Computed values

NiFe3Mn4 [I4/mmm, no. 139] was studied in MACE-MPA-0 (machine-learned potential), where its average volume per atom equals 11.6 Å³/atom. Sr4Sn3O10 [I4/mmm] (+0.8% biaxial strain in the (100) plane) was studied in r2SCAN50, where its computed bandgap energy equals 6.88 eV. Sn3F8 [P21/c, no. 14] was studied in r2SCAN+rVV10, where its average volume per atom equals 15.0 Å³/atom. Within PET-OMat-S (machine-learned potential), AlFe6Ta [P4/mmm, no. 123] is found to have a stiffness matrix element C11 of 150.8 GPa, a stiffness matrix element C12 of 198.7 GPa, a stiffness matrix element C13 of 124.0 GPa, a stiffness matrix element C33 of 177.4 GPa and a stiffness matrix element C44 of 64.91 GPa.